Simulation summary

crystal; space group; case; theory; remark; result
B20 NiSi; -; Ge dopant on a Si site (GeSi), 1 out of 16; GGA-PBEsol; -; ΔE_sub 0.7 eV
trigonal ordered Hg₀.₅Zn₀.₅Se₀.₅Te₀.₅; P3m1; -; GGA-PBEsol; -; E_form -0.3 eV per atom
monoclinic Pb6 S2 Se1 Te3; C2/m; -; GGA-PBEsol; -; theoretical E_g^dir 0.425 eV
hexagonal Ba1 Cd1 O1 Po1 (112̄0); P6₃mc; film 4.5 angstroms in thickness; r²SCAN; -; E_vac − E_CBM 2.3 eV
Ga2Al4N3P3; Cm; Fe substituting for Ga (4-fold site), 1 in 4; HSE; -; "theoretical maximum bandgap in the neighbourhood of the Fermi energy 0.898 eV; theoretical HOMO-LUMO gap 0.898 eV; net spin magnetisation per cell 4.999 Bohr magnetons; maximum site-projected spin moment 3.859 Bohr magnetons"
orthorhombic Pb2 S1 Se1 Sn1 Te1; Cmcm; -; MACE-MPA-0 (machine-learned potential); -; maximum zone-centre vibrational frequency of the computational cell 197.8 cm^-1
Ba3SrCa2; P4/mmm; -; PET-OMat-S (machine-learned potential); -; atomic volume 55 Å3/atom
monoclinic Ag8 In2 Sn1; C2/m; -; PET-MAD-S 1.6 (machine-learned potential); without LO-TO splitting; highest phonon wavenumber at q = 0 (without LO–TO splitting) 137 cm^-1
In3Ga2PAs4; Cm; -; GGA-PBEsol; -; bulk modulus K 62 GPa
monoclinic C4 Nb3 Ti5; Cm; neutral C vacancy (VC) (site 1 of 3), 24 atoms per supercell; GGA-PBEsol; -; average DOS within approximately ±0.4 eV of the Fermi level 0.714 states/eV per atom
monoclinic ordered MoTa₀.₅Nb₀.₅As₃; Cm; -; r²SCAN; -; "mean interatomic distance between niobium and its 6 nearest neighbouring atoms 2.612 Å; mean interatomic distance between tantalum and its 6 nearest neighbouring atoms 2.603 Å"
La5Ga4Al; P4/mmm; -; MACE-MPA-0 (machine-learned potential); -; atomic volume 27 Å3/atom
orthorhombic ordered Zr₀.₃₇₅Ti₀.₆₂₅N; F222; P dopant on a N site (PN) (site 2 of 5), 1 out of 16; r2SCAN+rVV10; -; ΔE_sub 3.9 eV
monoclinic ordered In₀.₅Al₀.₅Cl₃; C2; freestanding sheet, thickness of 2 layers; HISS; -; E_vac − E_CBM 3.4 eV
Y6ZnSe5; C2/m; neutral Se vacancy (site 2 of 3), 36-atom cell; HSE; -; average DOS within approximately ±0.4 eV of the Fermi level 0.318 states/eV per atom
rhombohedral As1 P3; R3; neutral As interstitial (Asᵢ), 36-site supercell, μ_P at the P-rich limit; DFT-LDA; doubtful: it includes the strain energy of another functional's geometry; formation energy 1.3 eV